{"formula": "hcp Mg", "sg": "P6_3/mmc", "case": "substitutional silver dopant (Ag_{Mg}), on 1 of 36 sublattice sites", "xc": "r²SCAN", "remark": "doubtful", "ΔE_sub [eV]": -0.23}
{"formula": "Ta3AlC2", "sg": "P6_3/mmc", "case": "indium incorporated on the tantalum sublattice (In_{Ta}) (3-fold site), on 1 of 24 sublattice sites", "xc": "r²SCAN", "electronic DOS in a window of about ±0.4 eV centered on the Fermi energy [states/eV per atom]": 0.238}
{"formula": "BaGa2Ge2", "sg": "I4/mmm", "case": "(100) slab, 13.4-Å-thick slab", "xc": "r²SCAN", "work function φ [eV]": 3.84}
{"formula": "L10 CoNi", "case": "(110) slab, 8.6-Å-thick slab", "xc": "WC", "work function φ [eV]": 4.61}
{"formula": "TiB", "sg": "Cmcm", "xc": "LDA", "remark": "doubtful: it includes the strain energy of another functional's geometry", "E_f [eV per atom]": -0.87, "measured": "TiB (orthorhombic, Pnma): formation enthalpy = -160.2 kJ/mol (298 K)"}
{"formula": "BaCa2P2", "sg": "P-3m1", "case": "neutral barium vacancy (V_{Ba}), 45-atom supercell", "xc": "mBEEF", "total spin moment per cell [μB]": 2, "maximum site-projected spin moment [μB]": 0.107}
{"formula": "LaBiPbSnO6", "sg": "R3", "xc": "MACE-MPA-0 (machine-learned potential)", "remark": "doubtful: the cell and its end members may not have kept one structure", "E_mix (ref. La2PbSnO6 and Bi2PbSnO6, both R3) [meV per atom]": -5.609}
{"formula": "Sb4Te3", "sg": "C2/m", "case": "molybdenum incorporated on the antimony sublattice (Mo_{Sb}) (site 4 of 4), on 1 of 24 sublattice sites", "xc": "MS-B86bl", "remark": "doubtful: it includes the strain energy of another functional's geometry", "ΔE_sub [eV]": 0.78}
{"formula": "Ti3Sn12S15PSe14", "sg": "P31m", "xc": "HSE06+D3(BJ)", "theoretical largest gap near EF [eV]": 0.741, "theoretical ε(lowest unoccupied) − ε(highest occupied) [eV]": 0.000}
{"formula": "Au2Cu2Sn", "sg": "P4/mbm", "case": "neutral tin vacancy (V_{Sn}), 30-atom supercell, referenced to the pure elements", "xc": "r²SCAN", "remark": "doubtful", "defect formation energy [eV]": 0.78}
{"formula": "Zr4Rh4In3Ga", "sg": "Imm2", "xc": "HSE06", "theoretical band gap [eV]": 0.00}
{"formula": "ordered In0.4Ga0.6As0.2Sb0.8", "sg": "R3m", "case": "(11-20) slab, 6.6-Å-thick slab", "xc": "SOGGA", "remark": "doubtful: it includes the strain energy of another functional's geometry", "surface energy per unit area [J m⁻²]": 0.55}